Calculated properties

formula & theory & result \\
\hline
cubic BeTe(110)/tetragonal AlGaAs$_{2}$(100) [zincblende (110)] interface & r2SCAN+rVV10 & work per unit area to separate the interface into two free surfaces 1.54 J m⁻²; minimum interfacial distance 2.22 Å; interface dipole Δ -0.0924 eV \\
hexagonal Co(10$\bar{1}$0)/cubic BeTe(110) interface & r2SCAN+rVV10 & minimum interfacial distance 2.20 Å; interface dipole Δ 0.565 eV \\